Calculated properties

formula  symmetry  case  theory  density of states within about 0.4 eV of the Fermi level [states/eV per atom]
SrScPt$_{2}$In  I$\bar{4}$m2, #119  -  HSE  0.489
Y$_{3}$Pd$_{2}$Al$_{7}$  R$\bar{3}$m, #166  Cd substitutional on Pd, 1 in 8  HSE  0.377